Computed values

vdW-DF-cx predicts that HgSb3 (space group I4/mmm) (on the lattice of HgBi3) has a calculated band gap of 0.00 eV. PBE predicts that the sodium indium scandium oxide Na2InScO4 (space group P-3m1) has a CBM effective mass of 0.32 mₑ. PBEsol gives a nanosheet of vanadium sulfide VS2 (uniaxial ε = -1.5% along the shortest lattice translation) a net magnetic moment μ of 0.26 μB per atom. r2SCAN predicts that Zn2BiBr (space group R-3m) has a theoretical density of 7.016 g/cm3, a mean nearest-neighbour distance of 2.871 Å, a lattice parameter along the a axis of 4.105 Å, a c-axis lattice parameter of 20.42 Å and an avg. NN distance at the Bi site (6 neighbors) of 2.820 Å. r2SCAN gives the hafnium titanium vanadium oxide HfTi2VO8 (space group Pmmm) (remark: doubtful: it includes the strain energy of another functional's geometry) an E_form of -3.19 eV atom⁻¹. PBE predicts that the strontium barium ruthenium oxide SrBaRu2O6 (space group Fm-3m) (under biaxial strain of -1.5% in the (001) plane) has an average volume per atom of 12.6 A^3/atom. PBE predicts that Pb2AsTaO6 (space group Fm-3m) (cell parameters taken from Pb2ScTaO6) has a CBM effective mass of 0.30 mₑ. PET-OMat-S (machine-learned potential) predicts that Ga2PAs (space group Pmn21) has an average volume per atom of 22.3 A^3/atom. PBE gives a nanosheet of vanadium tin selenide VSnSe4 an E_vac − EF of 5.57 eV. MACE-MPA-0 (machine-learned potential) gives K3RbSeTe4 (space group Ima2) a max. Γ phonon freq. (computed cell) of 146.0 cm⁻¹ and an energy per atom referenced to the R3m atomic arrangement of -1.377 meV atom⁻¹. MACE-MPA-0 (machine-learned potential) gives the aluminum indium gallium oxide AlIn2GaO6 (space group R3) (under biaxial strain of -4.5% in the (0001) plane) an energy relative to the unstrained structure of 57.17 meV atom⁻¹ and an average in-plane stress (tensile positive) of -18.93 GPa. PBE gives the sodium iridium oxide Na2IrO3 (space group C2/m) a shortest Na–neighbor distance in the first coordination shell of 2.288 Å and a longest Na–neighbour distance in the first coordination sphere of 2.531 Å. PBE gives Ge2CO6 (space group C2) (under biaxial strain of -1.6% in the (001) plane) a calculated Eg^dir of 3.948 eV. PBEsol gives Cd2Zn2S3Se (space group P3m1) (+3% biaxial strain parallel to (0001), zero out-of-plane strain) an energy relative to the unstrained structure of 15.31 meV atom⁻¹ and an average in-plane stress (tensile positive) of 3.639 GPa. PBEsol predicts that the lanthanum yttrium aluminum oxide La2YAlO6 (space group P4/mmm) has a CBM effective mass of 0.63 mₑ. PET-OMat-S (machine-learned potential) gives Mn2Fe5Co intermetallic (space group Amm2) a lowest ω_opt(Γ) (< 0 if imaginary) of 156.9 cm⁻¹. LDA predicts that Ga2Al3SbAs4 (space group I-4m2) has a direction-averaged hole mass mh (harmonic mean) of 0.148 mₑ. PBEsol predicts that the zinc mercury selenide Zn3HgSe4 (space group Pm) (under biaxial strain of -0.5% in the (010) plane) has a longest Se–neighbour distance in the first coordination sphere of 2.622 Å and an out-of-plane strain normal to (010) of 0.484 %. PET-OMAD-S (machine-learned potential) gives the cesium gold telluride Cs3AuTe (space group P63/mmc) a lowest ω_opt(Γ) (< 0 if imaginary) of -27.40 cm⁻¹. PBEsol gives Sn3Ge3N8 (space group Pm) (under biaxial strain of +1.5% in the (001) plane) an average volume per atom of 14.5 A^3/atom. PBEsol gives the lead silicide PbSi5 (space group C2/m) (under biaxial strain of +3% in the (010) plane) a longest Pb–neighbour distance in the first coordination sphere of 2.708 Å and an out-of-plane strain normal to (010) of -2.131 %. PBE predicts that the calcium cadmium arsenide CaCd2As2 (space group P-3m1) (under biaxial strain of -1% in the (0001) plane) (remark: doubtful: the gap is so narrow that the bands may be inverted) has a CBM effective mass of 0.03 mₑ. PBEsol predicts that the titanium chromium aluminum carbide TiCrAlC (space group P3m1) (33% unlike-species pairs, P3m1 ordering) has an E_form of -0.50 eV atom⁻¹. GFN1-xTB (tight binding) predicts that the aluminum phosphide AlP (space group R-3m) has an average volume per atom of 22.8 A^3/atom.